fully passivated Si(100)-2×1 with one OH on each dimer atom along one side of the row and one H on each along the other, band of the O-H stretch of OH bonded to Si (one mode per cell) at the reacting site before the step O-H* + SiMe3(NMe2) → O-SiMe3* + HNMe2, cell area 1.2 nm² / DFT-PBEsol (remark: not checked against measurements) / out-of-plane IR intensity per cell: 17 km/mol
(0001)-oriented α-Al2O3 with a hydroxylated surface (15.3 bridging OH sites/nm²), band of the antisymmetric C-H stretch of CH3 bonded to N (the higher in wavenumber of 2 such; 2 modes per cell) at the reacting site after the step O-H* + SiMe2(NMe2)2 → O-SiMe2(NMe2)* + HNMe2, cell area 1.4 nm² / r2SCAN+rVV10 (remark: not checked against measurements; the product may have lower forms) / out-of-plane IR intensity per cell: 1.1 km/mol
amorphous InGaZnO4 of low density (5.24 g/cm³), Zn atom (bonded to 4 O; 2.16 Å from the defect) at an O vacancy holding one H (charge +1; as H on metal; the missing O was bonded to 2 In and 2 Zn; nearest metals In at 2.0 Å, Zn at 2.2 Å, In at 2.2 Å, Zn at 2.3 Å and Ga at 3.4 Å) / DFT-r2SCAN (remark: not checked against measurements; a learned potential made the glass; without the cell's charged background, about 0.2 eV higher per unit of positive charge; with the core hole its sign may differ) / initial-state Zn 1s core-level shift (CLS) from the mean Zn binding energy in the defect-free film: 0.44 eV / Zn 1s BE shift (initial state only, same atom, defective minus pristine): 0.51 eV
Al3 Ti1(213) surface (I4/mmm), outer planes as cut: Ti/Al/Al/Al at depths of 0.0/0.4/0.7/1.1 Å, axes: 3.8 × 3.8 × 8.6 Å / rev-vdW-DF2 (remark: not checked against measurements) / vacuum work function: 3.9 eV
GaAs (F-43m) with Si on 3.12% of the Ga sites (6.9×10²⁰ cm⁻³), periodic array of neutral dopants, at the undoped r2SCAN lattice, no spin-orbit coupling / TASK on r2SCAN geometries (remark: the same calculation in HSE06 missed its lab check) / calculated change in Eg on adding as many electrons to the undoped host in jellium: -0.015 eV
8-formula-unit anatase TiO2 cell containing 1 substitutional Ga_Ti and 1 interstitial H_i, lowest in energy of the arrangements tried, cell shape and volume relaxed, space group P1, parent anatase cell axes with a ≤ b / DFT (LDA) (remark: not checked against measurements; includes local shifts around the defects) / mean polar off-centring of titanium along the a axis: 0.018 Å / avg. Ti polar shift ∥ b: 0.011 Å / site-averaged Ti polar displacement δc: 0.027 Å / polarization estimated from nominal ionic charges: 4.2 μC/cm2
wurtzite GaN (P63mc), F on N's site next to a vacancy of Ga, charge +2, spin 3/2, about Cs symmetry, nucleus: N with 4 Ga at 1.94 to 1.96 Å, 2.98 Å from the atom with the most spin, mean of 2 alike / r2SCAN on HSE06 geometries (remark: a state with opposed spins is lower; the ground state is unsure; in a test radical the isotropic part was over 25% off the all-electron value) / ¹⁴N Fermi contact hyperfine constant: 2.00 MHz / ¹⁴N anisotropic hyperfine constant b (A∥ = a + 2b): 0.97 MHz
missing O atom near the interface of amorphous SiO2 with amorphous InGaZnO4, z = 6.3 Å into a-InGaZnO4 (z = 0 at interface 2), bonding neighbors: 2 In, 2 Zn / TASK (remark: one site in one model; shallow levels aren't counted; a lower structure may be missing) / equilibrium trap charge state with EF at Ev of a-InGaZnO4: 2 e / charge state of lowest formation energy at the conduction band minimum of amorphous InGaZnO4: 0.00 e
[Cr(H2O)6]³⁺ + H2PO4⁻ ⇌ [Cr(H2PO4)(H2O)5]²⁺ + H2O in water, ligand, in any protonation state: phosphate / ωB97M-V/SMD//B3LYP-D4 with no outer waters (remark: this method missed its lab check; the method's mean absolute error on like measurements is 8.1 log units) / log10 of the association constant at 25 °C: 11.1 / standard Gibbs free energy of reaction at 25 °C: -63.4 kJ mol⁻¹
methylated amorphous SiO2 with 2.8 × 10¹⁴ Si-CH3/cm² and 1.4 × 10¹⁴ OH/cm² (SiOCH model), reaction O-H* + HfCp2Cl2 → O-Hf(C5H5)2Cl* + HCl (HfCp2Cl2 = dichlorobis(cyclopentadienyl)hafnium), surface cell area 1.45 nm², p = 10 Pa / transition-state theory on optB88-vdW//r2SCAN+rVV10 (remark: not checked against measurements; one patch of a glass that a learned potential made; the slab may have a lower form) / kB T² d ln k_des/dT for the gaseous product at 250 °C: 0.42 eV / 250 °C desorption rate constant of the gaseous product, as log10(k/s⁻¹): 11.2
Al2 Pt1 (Fm-3m), O(i), ground-state configuration, O adjacent to 2 Al and 1 Pt / DFT-r2SCAN / shortest oxygen-aluminum distance: 1.73 Å / shortest oxygen-platinum distance: 2.18 Å / distance between the O atom and the closest Al site of the perfect lattice: 1.49 Å
O vacancy in amorphous In–Ga–O with a cation ratio In:Ga of 1:5, EF = E_CBM, μ = ½E(O2) / HISS (remark: a learned potential made the glass; not checked against measurements) / σ of the defect formation energy E^f over all sampled sites for q = +2: 0.89 eV / σ of the defect formation energy E^f over all sampled sites for q = 0: 0.39 eV
Mo (110), bare, reaction [CH3O3S]* + MoO2Cl2 → Cl* + [CH3O3S]MoO2Cl* at a full inhibitor layer of methanesulfonic acid (bound by MeSO3H → CH3SO3* + ½ H2; 5.9 per nm²), 1.54 nm² supercell / r2SCAN+rVV10 (remark: not checked against measurements; the top may be a constrained point on the way into the layer) / ETS − E(separated reactants): 0.91 eV / activation energy Ea referenced to the adsorbed state: 1.87 eV
Pca2₁ ZrO2 with 12.5% Ti on the cation sites, cell relaxed to zero stress, single Zr28Ti4O64 SQS, all units switched together via the tetragonal structure / DFT (LDA) (remark: the same calculation in r2SCAN+rVV10 missed its lab check; real films switch at far lower fields) / homogeneous-switching coercive field from the path's steepest slope, forward: 9.0 MV/cm / intrinsic coercive field from the maximum slope of the switching path, backward: 11.7 MV/cm
the gas-phase dissociative ionization e⁻ + LuO → Lu + O⁺ + 2 e⁻ / B2GP-PLYP-D3(BJ)//ωB97X-D3(BJ) (remark: not checked against measurements; includes a large, rough spin-orbit shift; an atom's spin-orbit lowering may be too small) / thermochemical onset at 0 K: 20.51 eV
W (110), bare, reaction HfCl4 → HfCl3* + Cl* at a full inhibitor layer of 3-hexyne (bound by hexyne → C6H9* + ½ H2; 3.4 per nm²), less one molecule per cell,, surface cell area 1.48 nm², p = 10 Pa / transition-state theory on optB88-vdW//r2SCAN+rVV10 (remark: not checked against measurements; from a constrained structure, not a true saddle; the top may be a constrained point on the way into the layer; with estimated vibrations) / Arrhenius activation energy referenced to the adsorbed state at 250 °C: 0.30 eV / log10[k(250 °C)/s⁻¹] for the adsorbed precursor state reacting: 9.2 / log kb (base 10, backward reaction, s⁻¹) at 250 °C: 1.1 / log10 of the reactive sticking coefficient at 250 °C: -2.4
Mo substituting for Al at the Σ5 (310)[001] symmetric tilt grain boundary in CsCl-type NiAl, one solute atom per 0.78 nm² / DFT-PBEsol (remark: not checked against measurements) / ΔW_sep per solute atom (Rice-Wang), solute at the most stable site of either fracture surface, negative for embrittlement: 0.16 eV
a-WO3 surface (4.1 OH nm⁻²) representing the native oxide of tungsten, reaction O-H* + Ru(EtCp)2 → O-Ru(EtCp)* + EtCpH (Ru(EtCp)2 = bis(ethylcyclopentadienyl)ruthenium) at a full inhibitor layer of acetic acid (bound by AcOH + OH* → C2H3O2* + H2O; 3.4 per nm²), surface cell area 1.46 nm², p = 10 Pa / transition-state theory on HSE06-D3(BJ)//r2SCAN+rVV10 (remark: not checked against measurements; from a constrained structure, not a true saddle; one patch of a glass that a learned potential made; with estimated vibrations) / log kb (base 10, backward reaction, s⁻¹) at 250 °C: -2.6
Al3 Ni1 (Pnma), Ni-rich by 0.2 at.% / r2SCAN + transition-state theory with r2SCAN vibrations (remark: this method missed its lab check on diffusion in compounds; leaves out a mechanism that could be faster; a lower path may exist) / local Arrhenius slope at 300 °C, as an activation energy, of the net-transport (not tracer) diffusivity of Ni in the b direction: 1.16 eV / log10 D_Ni (cm²/s) at 100 °C, ∥ b, net transport, not tracer: -19.4 / log10 D_Ni (cm²/s) at 300 °C, ∥ b, net transport, not tracer: -13.9 / log10 D_Ni (cm²/s) at 400 °C, ∥ b, net transport, not tracer: -12.4 / D0 of Ni for net transport (not tracer), ∥ b: 0.0002 cm²/s / ΔV* for Ni diffusion ∥ b (net transport, not tracer): 0.14 atomic volumes
mono-Cl-terminated Ge(100)-(2×1) (one Cl bonded to each dimer atom), etch step (*Ge)GeCl3 → *GeCl + GeCl2(g) (GeCl2 leaving; once the site has reacted with 2 HCl), 1.28 nm² surface cell / RPBE//r2SCAN+rVV10 (remark: r2SCAN+rVV10 missed its lab check on desorption; includes the strain of a crowded layer) / net reaction energy after product desorption: -0.89 eV / desorption energy (E_des) of the gas-phase product: -0.31 eV
single Cu atom on free-standing graphene with a V4 pore formed by removing a C atom together with its three nearest neighbours, 6 rim atoms each capped by one H, at its adsorption site / r2SCAN+rVV10 (remark: this method missed its lab check) / out-of-plane distance from the center plane of the sheet: 1.05 Å
interstitial H in non-crystalline In-Zn oxide of metal ratio In:Zn = 1:5, EF = E_CBM, μ = ½E(H2) / DFT-r2SCAN (remark: a learned potential made the glass; not checked against measurements; some of its traps are shallow in r2SCAN, and may ionise in a larger cell) / σ of the defect formation energy E^f over all sampled sites for q = -1: 0.39 eV
wurtzite ZnO (P63mc), Al on Zn's site next to N on O's site, charge 0, Cs symmetry, local vibrational mode: the 6th highest of 9, mainly a stretch of Zn-N / DFT-r2SCAN (remark: may lie within the host's longitudinal optical band) / fraction of the mode's kinetic energy localized on the defect's N atom: 0.72 / normalized kinetic energy distribution (KED) weight in the mode for a neighboring O atom 1.81 Å away from the defect's Al: 0.04 / mode KE fraction on one Zn (1.95 Å from defect N): 0.03 / inclination to the c axis of the motion of the nitrogen atom in the defect: 18 °
bare (111)-oriented copper surface, Hf atom (bonded to 2 Cl and 10 C) of intact adsorbed HfCp2Cl2, areal coverage of 1.14 per square nanometer / RPBE ΔSCF on r2SCAN+rVV10 geometries (remark: not checked against measurements; a charge-transfer final state, so the main line may lie higher; less sure for a transition metal in a compound) / core-level Hf 4f7/2 binding-energy shift (relative to Hf bonded to 2 Cl and 10 C in gaseous HfCp2Cl2, after adding the adsorbate-free surface's work function): -1.16 eV